First-principles data

compound; symmetry; functional; remark; K0 [GPa]
PtPdSe2S2; P21/c; PET-MAD-S 1.6 (machine-learned potential); doubtful: it relaxed to a cell whose proportions differ from the given one's by over 8%; 32
ordered Na0.75Li0.25Cl; Pm-3m; PBEsol; -; 28
WMoN2; P-3m1; PBEsol; -; 397
YLuSc2O6; R3; SevenNet-0 (machine-learned potential); -; 128
ordered Zn0.5Cd0.5S; P-4m2; r²SCAN+D3(BJ); -; 72
NbReGe4; C2/m; MACE-MPA-0 (machine-learned potential); -; 147
ordered NbAs0.75P0.25; C2; PET-MAD-S 1.6 (machine-learned potential); -; 159
ordered Rb0.75Na0.25F; Pm-3m; PBEsol; -; 32
Mg4Zn4Te5Se3; Pm; PET-OMat-S+D3(BJ) (machine-learned potential); -; 45
K3NaBa2Sn2O8; P1; MACE-MPA-0 (machine-learned potential); -; 45
K2Na2AsCl; Pmn2_1; PBEsol; -; 13
MgZn4S3O2; Imm2; PBEsol; -; 92
ordered Mg0.2Zn0.8O; Imm2; PBEsol; -; 140
Mg7CdZn2S6Se4; P1; PET-OMat-S (machine-learned potential); -; 52
FeCoNi4B6; Cm; PET-OMat-S (machine-learned potential); -; 267
Si6Sn3Ge2C; P3; r2SCAN; -; 82